DFT results

Cu15Fe3Sc15GaAlTiO38N (P3) by r²SCAN+U => maximum atomic magnetic moment μ_max 3.71 μ_B, magnetization 0.00 T, energy by which FM order is favored over the best competing order -340 meV per magnetic atom
NbLaS4 (P-1) by r²SCAN+rVV10 => maximum atomic magnetic moment μ_max 0.28 μ_B, magnetization 0.00 T, Fermi-level spin polarization magnitude 14 %, energy by which FM order is favored over the best competing order -8 meV per magnetic atom